{"compound": "Al(CH3)2ClF* → Al(CH3)2F* + Cl* on the Al-terminated Al3Ta(110) surface", "method": "harmonic transition-state theory on r2SCAN+rVV10//rev-vdW-DF2", "remark": "the same calculation in rev-vdW-DF2 missed its lab check on barriers", "log10(k1/s⁻¹), forward step, T = 200 °C": 5.1, "log10(k1/s⁻¹), forward step, T = 300 °C": 6.5, "log10(k1/s⁻¹), forward step, T = 400 °C": 7.4, "log10 of the site-normalized backward rate constant in s⁻¹ at unit coverages, 300 °C": 6.8}
{"compound": "reaction Rh(Me-amd)(CO)* → Rh(Me-amd)* + CO* on Al/Rh-terminated RhAl(110)", "system": "Me-amd: N,N'-dimethylacetamidinate", "method": "harmonic transition-state theory on rev-vdW-DF2", "remark": "this method missed its lab check on barriers", "log10(k1/s⁻¹), forward step, T = 200 °C": 4.3, "log10(k1/s⁻¹), forward step, T = 300 °C": 5.8, "log10(k1/s⁻¹), forward step, T = 400 °C": 6.9, "log10 of the site-normalized backward rate constant in s⁻¹ at unit coverages, 300 °C": 10.6}
{"compound": "the reaction BHOCH(CH2N(CH3)2)(CH3)* → BOCH(CH2N(CH3)2)(CH3)* + H* on Ni(111)", "method": "harmonic transition-state theory on RPBE//rev-vdW-DF2", "log10(k1/s⁻¹), forward step, T = 200 °C": 12.9, "log10(k1/s⁻¹), forward step, T = 300 °C": 13.1, "log10(k1/s⁻¹), forward step, T = 400 °C": 13.1, "log10 of the site-normalized backward rate constant in s⁻¹ at unit coverages, 300 °C": 9.1}
{"compound": "Ta(CH3)(NH2)Cl2* dissociation into Ta(NH2)Cl2* + CH3* on the nitrogen-terminated (10-11) surface of ε-TaN", "method": "harmonic transition-state theory on rev-vdW-DF2", "remark": "this method missed its lab check on barriers; the barrier may be too low, as DFT didn't follow the whole path", "log10(k1/s⁻¹), forward step, T = 200 °C": 6.9, "log10(k1/s⁻¹), forward step, T = 300 °C": 8.0, "log10(k1/s⁻¹), forward step, T = 400 °C": 8.8, "log10 of the site-normalized backward rate constant in s⁻¹ at unit coverages, 300 °C": 3.7}
{"compound": "dissociation of adsorbed Si2H6 to adsorbed SiH3SiH2 and H on Sc/Si-terminated ScSi(010) (unit cell with c < a < b)", "method": "harmonic transition-state theory on rev-vdW-DF2", "remark": "this method missed its lab check on barriers", "log10(k1/s⁻¹), forward step, T = 200 °C": 11.2, "log10(k1/s⁻¹), forward step, T = 300 °C": 11.5, "log10(k1/s⁻¹), forward step, T = 400 °C": 11.8, "log10 of the site-normalized backward rate constant in s⁻¹ at unit coverages, 300 °C": 8.2, "log10 of the reaction probability per incident gas molecule at 300 °C": 0.0}
{"compound": "Cl–H bond scission of HCl* to Cl* + H* over Mo(321)", "method": "harmonic transition-state theory on RPBE//rev-vdW-DF2", "remark": "no saddle, as the path falls straight to the products", "log10(k1/s⁻¹), forward step, T = 200 °C": 12.7, "log10(k1/s⁻¹), forward step, T = 300 °C": 12.7, "log10(k1/s⁻¹), forward step, T = 400 °C": 12.7, "log10 of the site-normalized backward rate constant in s⁻¹ at unit coverages, 300 °C": -11.0, "log10 of the reaction probability per incident gas molecule at 300 °C": -2.4}
{"compound": "SiCl3CH3(ads) → SiCl2CH3(ads) + Cl(ads) on Si-terminated PtSi(011) (axes b < a < c)", "method": "harmonic transition-state theory on rev-vdW-DF2", "remark": "this method missed its lab check on barriers", "log10(k1/s⁻¹), forward step, T = 200 °C": 5.2, "log10(k1/s⁻¹), forward step, T = 300 °C": 6.4, "log10(k1/s⁻¹), forward step, T = 400 °C": 7.3, "log10 of the site-normalized backward rate constant in s⁻¹ at unit coverages, 300 °C": -5.4, "log10 of the reaction probability per incident gas molecule at 300 °C": -6.5}
{"compound": "CH3CH2CH2C* → CH3CH2CHC* + H* on the Si-terminated Mo3Si(110) surface", "method": "harmonic transition-state theory on RPBE//rev-vdW-DF2", "log10(k1/s⁻¹), forward step, T = 200 °C": 7.3, "log10(k1/s⁻¹), forward step, T = 300 °C": 8.2, "log10(k1/s⁻¹), forward step, T = 400 °C": 8.9, "log10 of the site-normalized backward rate constant in s⁻¹ at unit coverages, 300 °C": 11.1}
{"compound": "reaction Ni(CH2CHCH2)(Cp)* → Ni(Cp)* + CH2CHCH2* on Ni/Si-terminated NiSi(111) precovered with 2.6 Si per nm²", "system": "1.16 nm² surface supercell", "method": "harmonic transition-state theory on optB88-vdW//rev-vdW-DF2", "remark": "the same calculation in rev-vdW-DF2 missed its lab check on clean surfaces' barriers; may be too fast, as any rise to the separated fragments isn't counted", "log10(k1/s⁻¹), forward step, T = 200 °C": 10.1, "log10(k1/s⁻¹), forward step, T = 300 °C": 10.7, "log10(k1/s⁻¹), forward step, T = 400 °C": 11.1, "log10 of the reaction probability per incident gas molecule at 300 °C": 0.0}
{"compound": "the reaction Ir(Me-amd)(CO)2* → Ir(CH3NC(CH3)NCH2)(CO)2* + H* on Ir(111)", "system": "Me-amd: N,N'-dimethylacetamidinate", "method": "harmonic transition-state theory on rev-vdW-DF2", "remark": "this method missed its lab check on barriers; the barrier may be too low, as DFT didn't follow the whole path", "log10(k1/s⁻¹), forward step, T = 200 °C": 6.1, "log10(k1/s⁻¹), forward step, T = 300 °C": 6.7, "log10(k1/s⁻¹), forward step, T = 400 °C": 7.1, "log10 of the site-normalized backward rate constant in s⁻¹ at unit coverages, 300 °C": 4.9, "log10 of the reaction probability per incident gas molecule at 300 °C": 0.0}
{"compound": "reaction Rh(Me-amd)* + O* → Rh(CH3NC(CH3)NCH2)* + OH* on Rh(111)", "system": "Me-amd: N,N'-dimethylacetamidinate", "method": "harmonic transition-state theory on r2SCAN+rVV10//rev-vdW-DF2", "remark": "the same calculation in rev-vdW-DF2 missed its lab check on barriers; the slab's lower magnetic state isn't used", "200 °C forward rate constant per site at unit coverages, log10(k/s⁻¹)": 2.2, "300 °C forward rate constant per site at unit coverages, log10(k/s⁻¹)": 3.8, "400 °C forward rate constant per site at unit coverages, log10(k/s⁻¹)": 5.0, "log10 of the site-normalized backward rate constant in s⁻¹ at unit coverages, 300 °C": 2.3}
{"compound": "reaction Ru(CH3NC(CH2)NCH3)(Me-amd)(CO)2* → Ru(Me-amd)(CO)2* + CH3NC(CH2)NCH3* on Ru(10-11)", "system": "Me-amd: N,N'-dimethylacetamidinate", "method": "harmonic transition-state theory on rev-vdW-DF2", "remark": "this method missed its lab check on barriers", "log10(k1/s⁻¹), forward step, T = 200 °C": 6.8, "log10(k1/s⁻¹), forward step, T = 300 °C": 8.0, "log10(k1/s⁻¹), forward step, T = 400 °C": 8.8, "log10 of the site-normalized backward rate constant in s⁻¹ at unit coverages, 300 °C": -1.2}
{"compound": "Al(CH3CH(CH2)CH3)(Cp)* decomposition to Al(Cp)* and CH3CH(CH2)CH3* on Al3Sc(111) (Al/Sc-terminated)", "method": "harmonic transition-state theory on RPBE//rev-vdW-DF2", "log10(k1/s⁻¹), forward step, T = 200 °C": 5.3, "log10(k1/s⁻¹), forward step, T = 300 °C": 6.6, "log10(k1/s⁻¹), forward step, T = 400 °C": 7.5, "log10 of the site-normalized backward rate constant in s⁻¹ at unit coverages, 300 °C": 3.8}
{"compound": "the reaction IrH* + H* → Ir* + H2* on Al/Ir-terminated IrAl(110)", "method": "harmonic transition-state theory on rev-vdW-DF2", "remark": "this method missed its lab check on barriers; no saddle was found on the path", "200 °C forward rate constant per site at unit coverages, log10(k/s⁻¹)": 3.9, "300 °C forward rate constant per site at unit coverages, log10(k/s⁻¹)": 6.1, "400 °C forward rate constant per site at unit coverages, log10(k/s⁻¹)": 7.6, "log10 of the site-normalized backward rate constant in s⁻¹ at unit coverages, 300 °C": 13.1}
{"compound": "surface reaction NH3(ads) + F(ads) → NH2(ads) + HF(ads) on N/Ti-terminated TiN(100)", "method": "harmonic transition-state theory on RPBE//rev-vdW-DF2", "remark": "freeing the products takes more than this barrier; a lower minimum lies just before the saddle; a reactant or product has no intact minimum", "200 °C forward rate constant per site at unit coverages, log10(k/s⁻¹)": -4.4, "300 °C forward rate constant per site at unit coverages, log10(k/s⁻¹)": -1.3, "400 °C forward rate constant per site at unit coverages, log10(k/s⁻¹)": 0.9}
{"compound": "the reaction AlHI2* → AlHI* + I* on Al-terminated Al3Ti(110)", "method": "harmonic transition-state theory on r2SCAN+rVV10//rev-vdW-DF2", "remark": "the same calculation in rev-vdW-DF2 missed its lab check on barriers", "log10(k1/s⁻¹), forward step, T = 200 °C": 9.5, "log10(k1/s⁻¹), forward step, T = 300 °C": 10.0, "log10(k1/s⁻¹), forward step, T = 400 °C": 10.4, "log10 of the site-normalized backward rate constant in s⁻¹ at unit coverages, 300 °C": 12.0, "log10 of the reaction probability per incident gas molecule at 300 °C": 0.0}